At the DFT (r2SCAN) level, Cu3GeO4 in C2/m (temperature: 300) shows a proportion of heat-carrying phonon scattering due to four-phonon interactions in an r2SCAN BTE calculation at 300 K of 10.0 % and a phonon MFP at 50% of cumulative κ_L at 300 K from the Boltzmann transport equation with r2SCAN of 110.0 nm. According to r2SCAN+D4, rhombohedral WS2 has a proportion of heat-carrying phonon scattering due to four-phonon interactions in an r2SCAN BTE calculation at 300 K of 5.6 %, a phonon MFP at 50% of cumulative κ_L at 300 K from the Boltzmann transport equation with r2SCAN of 334.3 nm and a κ_L (avg., isotopically pure, 300 K, r2SCAN-BTE) of 178.26 W/(m K). At the DFT (r2SCAN) level, La3Ga5O12 in Ia-3d shows a proportion of heat-carrying phonon scattering due to four-phonon interactions in an r2SCAN BTE calculation at 300 K of 3.2 %. At the DFT (r2SCAN) level, Sr3CaCo4N4 in Pmmm (temperature: 300) shows a proportion of heat-carrying phonon scattering due to four-phonon interactions in an r2SCAN BTE calculation at 300 K of 12.8 % and a phonon MFP at 50% of cumulative κ_L at 300 K from the Boltzmann transport equation with r2SCAN of 39.4 nm. According to DFT (r2SCAN), GdLuO3 in R3c (temperature: 300) has a proportion of heat-carrying phonon scattering due to four-phonon interactions in an r2SCAN BTE calculation at 300 K of 3.4 % and a phonon MFP at 50% of cumulative κ_L at 300 K from the Boltzmann transport equation with r2SCAN of 104.1 nm. According to r2SCAN+rVV10, Mg3VS4 in I4/mmm (temperature: 300) has a proportion of heat-carrying phonon scattering due to four-phonon interactions in an r2SCAN BTE calculation at 300 K of 13.0 % and a phonon MFP at 50% of cumulative κ_L at 300 K from the Boltzmann transport equation with r2SCAN of 82.0 nm. At the DFT (r2SCAN) level, LaBiHf2O7 in P3121 (temperature: 300) shows a proportion of heat-carrying phonon scattering due to four-phonon interactions in an r2SCAN BTE calculation at 300 K of 16.1 % and a phonon MFP at 50% of cumulative κ_L at 300 K from the Boltzmann transport equation with r2SCAN of 14.5 nm. According to DFT (r2SCAN), K3NaGa4O8 in Pca21 (temperature: 300) has a proportion of heat-carrying phonon scattering due to four-phonon interactions in an r2SCAN BTE calculation at 300 K of 25.1 % and a phonon MFP at 50% of cumulative κ_L at 300 K from the Boltzmann transport equation with r2SCAN of 5.5 nm. According to r2SCAN+rVV10, GaVO2(OH)2 in C2/m (temperature: 300) has a proportion of heat-carrying phonon scattering due to four-phonon interactions in an r2SCAN BTE calculation at 300 K of 4.9 % and a phonon MFP at 50% of cumulative κ_L at 300 K from the Boltzmann transport equation with r2SCAN of 99.6 nm. According to r2SCAN+rVV10, Ca2CdBi2 in Pm (temperature: 300) has a proportion of heat-carrying phonon scattering due to four-phonon interactions in an r2SCAN BTE calculation at 300 K of 11.7 % and a phonon MFP at 50% of cumulative κ_L at 300 K from the Boltzmann transport equation with r2SCAN of 20.1 nm. At the r2SCAN+rVV10 level, HgZn2Be7Te10 in P-4m2 (temperature: 300) shows a proportion of heat-carrying phonon scattering due to four-phonon interactions in an r2SCAN BTE calculation at 300 K of 13.0 % and a phonon MFP at 50% of cumulative κ_L at 300 K from the Boltzmann transport equation with r2SCAN of 42.2 nm. According to DFT (r2SCAN), MnF2 in Pa-3 (temperature: 300) has a proportion of heat-carrying phonon scattering due to four-phonon interactions in an r2SCAN BTE calculation at 300 K of 11.0 % and a phonon MFP at 50% of cumulative κ_L at 300 K from the Boltzmann transport equation with r2SCAN of 4.9 nm. According to r2SCAN+rVV10, CsDyBi2Se5 in Pnma (temperature: 300) has a proportion of heat-carrying phonon scattering due to four-phonon interactions in an r2SCAN BTE calculation at 300 K of 9.0 % and a phonon MFP at 50% of cumulative κ_L at 300 K from the Boltzmann transport equation with r2SCAN of 15.1 nm. According to r2SCAN+rVV10, K3AgAl4O8 in P212121 (temperature: 300) has a proportion of heat-carrying phonon scattering due to four-phonon interactions in an r2SCAN BTE calculation at 300 K of 17.7 % and a phonon MFP at 50% of cumulative κ_L at 300 K from the Boltzmann transport equation with r2SCAN of 1.3 nm. According to DFT (r2SCAN), YTa7O19 in P-6c2 (temperature: 300) has a proportion of heat-carrying phonon scattering due to four-phonon interactions in an r2SCAN BTE calculation at 300 K of 17.6 % and a phonon MFP at 50% of cumulative κ_L at 300 K from the Boltzmann transport equation with r2SCAN of 13.4 nm. At the DFT (r2SCAN) level, ZnWN2 in P3m1 (temperature: 300) shows a proportion of heat-carrying phonon scattering due to four-phonon interactions in an r2SCAN BTE calculation at 300 K of 8.7 % and a phonon MFP at 50% of cumulative κ_L at 300 K from the Boltzmann transport equation with r2SCAN of 40.1 nm. According to DFT (r2SCAN), BaLa2Mn4As4O2 in I4/mmm (temperature: 300) has a proportion of heat-carrying phonon scattering due to four-phonon interactions in an r2SCAN BTE calculation at 300 K of 11.3 % and a phonon MFP at 50% of cumulative κ_L at 300 K from the Boltzmann transport equation with r2SCAN of 21.7 nm. According to DFT (r2SCAN), Ba11InSb3As6 in Iba2 (temperature: 300) has a proportion of heat-carrying phonon scattering due to four-phonon interactions in an r2SCAN BTE calculation at 300 K of 17.9 % and a phonon MFP at 50% of cumulative κ_L at 300 K from the Boltzmann transport equation with r2SCAN of 9.9 nm. At the DFT (r2SCAN) level, ZrTiRu2Rh2Al2 in R3m (temperature: 300) shows a proportion of heat-carrying phonon scattering due to four-phonon interactions in an r2SCAN BTE calculation at 300 K of 3.0 % and a phonon MFP at 50% of cumulative κ_L at 300 K from the Boltzmann transport equation with r2SCAN of 55.9 nm. At the DFT (r2SCAN) level, Ge7Se in P2/m (temperature: 300) shows a proportion of heat-carrying phonon scattering due to four-phonon interactions in an r2SCAN BTE calculation at 300 K of 12.9 % and a phonon MFP at 50% of cumulative κ_L at 300 K from the Boltzmann transport equation with r2SCAN of 63.6 nm. According to DFT (r2SCAN), BiSb7O19 in Pc (temperature: 300) has a proportion of heat-carrying phonon scattering due to four-phonon interactions in an r2SCAN BTE calculation at 300 K of 5.7 % and a phonon MFP at 50% of cumulative κ_L at 300 K from the Boltzmann transport equation with r2SCAN of 20.5 nm. At the DFT (r2SCAN) level, BeV4Se8 in F-43m (temperature: 300) shows a proportion of heat-carrying phonon scattering due to four-phonon interactions in an r2SCAN BTE calculation at 300 K of 2.2 % and a phonon MFP at 50% of cumulative κ_L at 300 K from the Boltzmann transport equation with r2SCAN of 159.0 nm. According to DFT (r2SCAN), NaMnAs in P4/nmm (temperature: 300) has a proportion of heat-carrying phonon scattering due to four-phonon interactions in an r2SCAN BTE calculation at 300 K of 11.9 % and a phonon MFP at 50% of cumulative κ_L at 300 K from the Boltzmann transport equation with r2SCAN of 19.1 nm. According to DFT (r2SCAN), MnGe2O6 in Pnnm (temperature: 300, grain: 20) has a proportion of heat-carrying phonon scattering due to four-phonon interactions in an r2SCAN BTE calculation at 300 K of 2.8 % and a phonon MFP at 50% of cumulative κ_L at 300 K from the Boltzmann transport equation with r2SCAN of 81.1 nm.